[DFT (r2SCAN)] In₆WO₁₂ in R3̄, No. 148, at 300 K: lattice thermal conductivity = 3.5 W/(m K), isotopically pure lattice thermal conductivity = 3.5 W/(m K), lattice thermal conductivity in 100 nm grains = 2.6 W/(m K), lattice thermal diffusivity = 1.3 mm²/s, isochoric heat capacity = 2.64 MJ/(m³ K), heat capacity weighted anharmonic linewidth percent of frequency = 3.9
[r²SCAN+U] Mg3Mn2O8 in Cmce, at 300 K: lattice thermal conductivity (a) = 8.9 W/(m K), lattice thermal conductivity (b) = 7.9 W/(m K), lattice thermal conductivity (c) = 9.7 W/(m K)